With r²SCAN+rVV10, we obtain for a Sc$_{4}$GeTe$_{4}$(101) slab (space group C2/m, monoclinic) (ScTe$_{2}$ (out of Sc$_{4}$GeTe$_{4}$) termination above Sc$_{3}$GeTe$_{2}$ (out of Sc$_{4}$GeTe$_{4}$) and Sc$_{4}$GeTe$_{4}$) a tensile surface stress averaged over directions of 0.0 N/m. Calculations on a MgCuAs(101) slab (space group P4/nmm, tetragonal) (Mg termination above Cu, from the bulk band edges) with r²SCAN yield an electron affinity of 2.70 eV. With r²SCAN, we obtain for the point defect V$_{\mathrm{Cu}}^{0}$ in BaCu$_{2}$Sb$_{2}$ (space group I4/mmm, tetragonal) (site 8g at 0 0.5 0.08, Cu-rich) a formation energy of 0.10 eV. Calculations on the point defect H$_{\mathrm{i}}$ in CaAs$_{2}$O$_{6}$ (space group P$\bar{3}$1m, trigonal) with HSE yield a transition level above valence band (+1/-1) of 4.80 eV and a transition level below conduction band (+1/-1) of 0.91 eV. Calculations on the point defect V$_{\mathrm{Sr}}^{0}$ in SrAg$_{2}$Sn$_{2}$ (space group I4/mmm, tetragonal) (Sr-rich) with r²SCAN yield a formation energy of 3.61 eV. With r²SCAN with HSE06 band edges, we obtain for the point defect N$_{\mathrm{i}}$ in InAlN$_{2}$ (space group Pna2$_{1}$, orthorhombic) a transition level above valence band (+1/0) of 2.12 eV and a transition level below conduction band (+1/0) of 0.66 eV. With r²SCAN, we obtain for the (01-1) surface of InGa7O12 (space group P-1) (ending in 4 Ga over O, from the bulk band edges) an electron affinity of 5.44 eV. Calculations on a Sr$_{3}$Y(BO$_{3}$)$_{3}$(31$\bar{4}$2) slab (space group R$\bar{3}$, rhombohedral) (O termination above O, O and BO) with r²SCAN yield a surface energy of 1.32 J/m².